First-principles data

Substitutional aluminum on the lead site in PbO2 [Pnma, orthorhombic] (1 in 8) was studied in r²SCAN, where its average DOS within approximately ±0.4 eV of the Fermi level equals 0.598 states/eV per atom. Within r²SCAN+D3(BJ)-ATM, La2Pd4BiSb3 [P-4m2, tetragonal] is found to have an average DOS within approximately ±0.4 eV of the Fermi level of 0.399 states/eV per atom. Within HSE, Ti2ZrMoS8 [C2/m, monoclinic] is found to have an average DOS within approximately ±0.4 eV of the Fermi level of 0.143 states/eV per atom, a spin polarization near E_F of 87.64 % and a maximum spin magnetic moment on a single atom of 1.437 Bohr magnetons. Within r²SCAN, a neutral nickel vacancy (next to 2 Au, 3 Bi, 3 In and 6 Ni) in Ni3AuInBi [P3m1, trigonal] (36-atom cell) is found to have an average DOS within approximately ±0.4 eV of the Fermi level of 0.555 states/eV per atom. ordered Hf0.5Ti2.5Si2 [P4/m, tetragonal] was studied in MS2, where its average DOS within approximately ±0.4 eV of the Fermi level equals 0.731 states/eV per atom. A neutral O vacancy in Ti2AlO [P63/mmc] (32-atom cell) was studied in r²SCAN, where its average DOS within approximately ±0.4 eV of the Fermi level equals 0.603 states/eV per atom. Within r²SCAN, PtCoGe [P3m1, trigonal] (remark: doubtful: it relaxed to a cell whose proportions differ from the given one's by over 8%) is found to have an average DOS within approximately ±0.4 eV of the Fermi level of 0.489 states/eV per atom, a spin polarization near E_F of -35.45 % and a maximum spin magnetic moment on a single atom of 1.703 Bohr magnetons. Substitutional lithium on the vanadium site in spinel Mg2VO4 (1 in 4) was studied in GGA-PBEsol, where its average DOS within approximately ±0.4 eV of the Fermi level equals 0.108 states/eV per atom, its total magnetic moment per cell equals 0.000 Bohr magnetons and its maximum spin magnetic moment on a single atom equals 0.000 Bohr magnetons. Substitutional chromium on the molybdenum site (site 2 of 3) in Mo3VSe3Te5 [P3m1, trigonal] (1 in 9) was studied in r²SCAN+rVV10 (remark: doubtful), where its average DOS within approximately ±0.4 eV of the Fermi level equals 0.171 states/eV per atom, its spin polarization near E_F equals 29.33 %, its total magnetic moment per cell equals 2.944 Bohr magnetons and its maximum spin magnetic moment on a single atom equals 2.332 Bohr magnetons. Within DFT-LDA, U2Ni2In [P4/mbm, tetragonal] is found to have an average DOS within approximately ±0.4 eV of the Fermi level of 2.591 states/eV per atom and a maximum spin magnetic moment on a single atom of 0.922 Bohr magnetons. Within HISS, Pt2Ge [P31m, trigonal] (remark: doubtful) is found to have an average DOS within approximately ±0.4 eV of the Fermi level of 0.141 states/eV per atom. Within GGA-PBEsol, substitutional yttrium on the chromium site in cubic Laves phase TiCr2 (1 in 16) is found to have an average DOS within approximately ±0.4 eV of the Fermi level of 0.832 states/eV per atom. Substitutional rhenium on the manganese site in ScHfMn4 [F-43m, cubic] (1 in 16) was studied in r²SCAN (remark: doubtful), where its average DOS within approximately ±0.4 eV of the Fermi level equals 0.736 states/eV per atom, its spin polarization near E_F equals 0.26 %, its total magnetic moment per cell equals 13.01 Bohr magnetons and its maximum spin magnetic moment on a single atom equals 2.280 Bohr magnetons. Substitutional nickel on the cobalt site (site 2 of 2) in Co6HfZr2Si6 [I4/mmm, tetragonal] (8.33% Ni) was studied in GGA-PBEsol, where its average DOS within approximately ±0.4 eV of the Fermi level equals 0.571 states/eV per atom, its spin polarization near E_F equals 0.29 %, its total magnetic moment per cell equals 0.298 Bohr magnetons and its maximum spin magnetic moment on a single atom equals 0.105 Bohr magnetons. Substitutional tin on the aluminum site (site 3 of 3) in NbRu6Al5 [C2/m, monoclinic] (1 in 10) was studied in r²SCAN, where its average DOS within approximately ±0.4 eV of the Fermi level equals 0.566 states/eV per atom. Within HISS, La2Pt4ZnGa3 [P-4m2] is found to have an average DOS within approximately ±0.4 eV of the Fermi level of 0.529 states/eV per atom. Neutral nickel on the gold site in NiAu2Zn [P4/mmm, tetragonal] (32-atom cell) was studied in N12, where its average DOS within approximately ±0.4 eV of the Fermi level equals 0.503 states/eV per atom. Ca substituting for Mg (next to 4 Ir, 4 Li and 6 Mg) in Li2MgIr [P-43m] (1 in 8) was studied in r²SCAN, where its average DOS within approximately ±0.4 eV of the Fermi level equals 0.317 states/eV per atom. Within GGA-PBEsol, substitutional iron on the niobium site in NbS [P-6m2, hexagonal] (12.5% Fe) is found to have an average DOS within approximately ±0.4 eV of the Fermi level of 0.605 states/eV per atom, a spin polarization near E_F of -8.98 %, a total magnetic moment per cell of 1.668 Bohr magnetons and a maximum spin magnetic moment on a single atom of 1.723 Bohr magnetons. Within SOGGA, neutral molybdenum on the tantalum site in Ta2Mo3 [I4/mmm, tetragonal] (25-atom cell) is found to have an average DOS within approximately ±0.4 eV of the Fermi level of 0.521 states/eV per atom. CdIrAlSn [Cmc2_1, orthorhombic] was studied in r²SCAN, where its average DOS within approximately ±0.4 eV of the Fermi level equals 0.315 states/eV per atom and its formation energy referenced to the Cmcm phases of CdIrSn2 and CdIrAl2 equals -1.411 meV atom⁻¹. Ta4AlSi [P4/mcc, tetragonal] was studied in GGA-PBEsol, where its average DOS within approximately ±0.4 eV of the Fermi level equals 0.595 states/eV per atom. layered perovskite Sr2VO4 was studied in OFR2, where its average DOS within approximately ±0.4 eV of the Fermi level equals 0.280 states/eV per atom, its spin polarization near E_F equals 85.59 % and its maximum spin magnetic moment on a single atom equals 0.878 Bohr magnetons. Within HSEsol, a neutral aluminum vacancy (site 2 of 2) in Ti2TaRu6Al3 [P-3m1, trigonal] (36-atom cell) is found to have an average DOS within approximately ±0.4 eV of the Fermi level of 0.536 states/eV per atom. Within r²SCAN+SOC, a neutral tantalum vacancy (site 2 of 3) in Hf2Ta3VC6 [P3m1, trigonal] (48-atom cell) is found to have an average DOS within approximately ±0.4 eV of the Fermi level of 0.261 states/eV per atom. Within HSE, a neutral copper vacancy (next to 4 Cu and 8 Rh) in Rh4Cu5 [I4/mmm, tetragonal] (27-atom cell) is found to have an average DOS within approximately ±0.4 eV of the Fermi level of 0.684 states/eV per atom. A neutral gold vacancy in Rh5AuIn4 [P4/mmm, tetragonal] (40-atom cell) was studied in r²SCAN, where its average DOS within approximately ±0.4 eV of the Fermi level equals 0.536 states/eV per atom. Within r²SCAN, substitutional copper on the palladium site (site 5 of 5) in MnPd12Au3 [P4/mmm, tetragonal] (1 in 24) is found to have an average DOS within approximately ±0.4 eV of the Fermi level of 0.973 states/eV per atom, a spin polarization near E_F of -8.11 % and a maximum spin magnetic moment on a single atom of 4.267 Bohr magnetons. Within MS-PBEl, pyrite IrO2 is found to have an average DOS within approximately ±0.4 eV of the Fermi level of 0.613 states/eV per atom. Substitutional nickel on the platinum site (site 4 of 7) in Pt7Cu5 [P4mm, tetragonal] (7.14% Ni) was studied in GGA-PBEsol, where its average DOS within approximately ±0.4 eV of the Fermi level equals 1.033 states/eV per atom, its spin polarization near E_F equals -6.83 %, its total magnetic moment per cell equals 1.617 Bohr magnetons and its maximum spin magnetic moment on a single atom equals 0.627 Bohr magnetons. Within GGA-PBEsol, substitutional indium on the tin site in Pd2CuSn [P4/mmm, tetragonal] (1 in 8) is found to have an average DOS within approximately ±0.4 eV of the Fermi level of 0.440 states/eV per atom. Y7Pd2Se2 [Imm2] was studied in r²SCAN, where its average DOS within approximately ±0.4 eV of the Fermi level equals 0.828 states/eV per atom.